orthorhombic Ag5Pt7 (space group Pmm2), substitutional zinc impurity at the platinum site (ZnPt) (site 1 of 5), 1 out of 21 by hybrid DFT (HSE06) -> energy of substitution -1.09 eV
TiSb2P2 (space group Amm2) by SevenNet-0 (machine-learned potential) (remark: doubtful: it relaxed to a cell whose proportions differ from the given one's by over 8%) -> ΔH_f -0.27 eV per atom
tetragonal ordered Cd0.8Hg0.2O (space group I4/m), (001) face, film thickness 4.7 Å by N12 (remark: doubtful) -> work function Φ 4.89 eV
rhombohedral Al4Ni2Mn (space group R-3m), neutral manganese vacancy defect (VMn), 28-atom supercell, referenced to the pure elements by DFT (PBEsol) -> formation energy 0.25 eV
tetragonal RhNb (space group P4/mmm) by HSE12 -> average DOS within approximately ±0.4 eV of the Fermi level 0.674 states/eV per atom
trigonal Ta2ZrHfTe8 (space group P-3m1), neutral tellurium self-interstitial (Te_{i}), 36 atoms/cell by r²SCAN+rVV10 (remark: doubtful: the cells may differ in a second way, such as a distortion that only some of them made, so their differences needn't come from the stated change) -> average DOS within approximately ±0.4 eV of the Fermi level 0.386 states/eV per atom
RhPdNiAl (space group F-43m) by DFT (r2SCAN) -> a-axis lattice constant 5.941 angstrom
tetragonal NiPd3 (space group I4/mmm), (100) face, film thickness 7.6 Å by DFT (PBEsol) -> average DOS within approximately ±0.2 eV of the Fermi level 1.672 states/eV per atom, spin polarization near the Fermi level -50.00 %, maximum spin magnetic moment on a single atom 0.967 μ_B
NaInSi2O6 (space group C2/c), Al substituting for Si, 1 in 8 by hybrid DFT (HSE06) -> a-axis lattice constant 10.02 angstrom, b 9.187 angstrom, lattice constant c 5.448 angstrom, mean dopant–neighbour distance over the 4 closest atoms 1.750 angstrom, per-atom volume change ΔV/V_0 1.710 %
Cd4FeOSe4 (space group I-4) by LDA+SOC -> magnetic moment 0.40 Bohr magnetons per atom
rhombohedral VZr3N4 (space group R-3m), substitutional bismuth impurity at the vanadium site (Bi_{V}), 1 out of 4 by DFT (r2SCAN) -> average DOS within approximately ±0.4 eV of the Fermi level 0.357 states/eV per atom, spin polarization near the Fermi level 18.99 %, net magnetic moment of the simulation cell (spin only) 6.769 μ_B, maximum spin magnetic moment on a single atom 2.086 μ_B
monoclinic Al9Ni2 (space group P2_1/c), substitutional mercury impurity at the aluminum site (HgAl) (site 5 of 5), 1 out of 36 by hybrid DFT (HSE06) -> average DOS within approximately ±0.4 eV of the Fermi level 0.269 states/eV per atom
chalcopyrite AgInS2 (space group I-42d), Hg substituting for In, 1 in 10 by DFT (r2SCAN) -> a-axis lattice constant 5.882 angstrom, lattice constant c 11.37 angstrom, mean dopant–neighbour distance over the 4 closest atoms 2.549 angstrom, per-atom volume change ΔV/V_0 -0.182 %
rhombohedral Cd3MgSeTe3 (space group R3m), neutral tellurium vacancy defect (VTe) (site 3 of 3), 32 atoms/cell by DFT (r2SCAN) -> average outward relaxation of the first-neighbor shell around the defect -0.367 angstrom, largest displacement magnitude among host-lattice atoms 0.960 angstrom
trigonal Mo3WS6Te2 (space group P3m1), substitutional iron impurity at the molybdenum site (FeMo) (site 3 of 3), doped with 8.33% iron by PBEsol+DMFT -> largest long-lived d-shell local moment in the paramagnetic state 1.793 μ_B, maximum instantaneous local moment of a d shell 2.495 μ_B
monoclinic NiIr7Ge4 (space group C2/m) by SevenNet-l3i5 (machine-learned potential) -> ΔH_f -0.13 eV per atom
monoclinic AgRbSe3 (space group C2/c), substitutional sulfur impurity at the selenium site (SSe) (4-fold site), 1 out of 18 by hybrid DFT (HSE06) -> calculated max. energy gap near E_F 1.339 eV, calculated HOMO-LUMO gap 1.339 eV
V2WB6 (space group P6/mmm), neutral W-on-V antisite, 27-atom cell, from the pure elements by DFT (r2SCAN) -> formation energy 2.28 eV
monoclinic W3TaS5Se3 (space group Cm) by r²SCAN+SOC -> average DOS within approximately ±0.4 eV of the Fermi level 0.234 states/eV per atom
orthorhombic Au3Nb13 (space group Amm2) by DFT (PBEsol) -> average DOS within approximately ±0.4 eV of the Fermi level 0.848 states/eV per atom
orthorhombic AuPd3La2As4 (space group C222), substitutional yttrium impurity at the lanthanum site (YLa), 1 out of 6 by DFT (PBEsol) -> energy of substitution 0.80 eV
tetragonal Ga4InPt3La2 (space group P-4m2) by DFT (r2SCAN) -> average DOS within approximately ±0.4 eV of the Fermi level 0.527 states/eV per atom
tetragonal ScSmSi (space group I4/mmm), (100) face, film thickness 4.2 Å by DFT (r2SCAN) -> work function Φ 2.87 eV
monoclinic Co7MnIr4W4 (space group Pm), intermediate defect pair by PET-OMat-S (machine-learned potential) -> pair interaction energy E_int (negative values indicate attraction) -0.006 eV
orthorhombic ordered Mg0.5Cd0.5S (space group Pmc2_1), (010) face, film thickness 14.1 Å by DFT (LDA) -> E_vac − E_CBM 4.49 eV
cubic CoLiNa2H6 (space group Fm-3m), (110) face, film thickness 9.9 Å by DFT (LDA) -> IP 4.31 eV
monoclinic ZnPd2Pt5 (space group C2/m), neutral platinum vacancy defect (VPt) (next to 4 Pd, 6 Pt and 2 Zn), 32-atom supercell, referenced to the pure elements by PET-OMat-S (machine-learned potential) -> formation energy 1.25 eV
τ-manganese aluminum (space group P4/mmm), substitutional magnesium impurity at the manganese site (MgMn), 1 out of 16 by hybrid DFT (HSE06) (remark: doubtful) -> energy of substitution 0.39 eV
tetragonal AlGa2MgCa (space group I-4m2), (100) face, film thickness 4.2 Å by r²SCAN+rVV10 (remark: doubtful) -> work function Φ 3.39 eV
monoclinic Hf2MnIn2S6 (space group C2/m) by DFT (r2SCAN) -> calculated band gap E_g 0.88 eV
cubic PdRuAs (space group F-43m) by PET-MAD-S 1.6 (machine-learned potential) -> speed of sound (longitudinal, polycrystalline) 5.311 km s⁻¹, speed of sound (shear waves, polycrystal) 2.789 km s⁻¹, Θ_D (elastic) 370.3 K
YSc2Al (space group P4/mmm), neutral Al vacancy, 32-atom cell, from the pure elements by DFT (r2SCAN) -> formation energy 3.43 eV